Calculated properties

Compound; Space group; Theory; Result
Re₅Fe₂Al₃Sb₂; I4mm, No. 107; r2SCAN meta-GGA; volume per atom 16.4 Å³/atom
BaCaSn₂; P2₁/m, No. 11; r2SCAN meta-GGA; "rigidity modulus 20 GPa; Young modulus 51 GPa"
YV₆S₈; P2/m, No. 10; r2SCAN meta-GGA; volume per atom 17.6 Å³/atom
MgBe₂Te₂Se; P3m1, No. 156; r2SCAN+rVV10, harmonic; "upper-to-lower edge frequency ratio of the lowest phonon band gap (r2SCAN, 1 if no gap) 1.57; zero-point energy EZP from r2SCAN phonons 46.5 meV atom⁻¹"